DFT results

| formula | symmetry | case | functional | mean nearest-neighbour distance [Å] | mean distance between the germanium site and the 6 closest atoms [Å] |
|---|---|---|---|---|---|
| SrGeSe2 | No. 26 | on the lattice of SrSnSe2 | r2SCAN | 2.726 | 3.144 |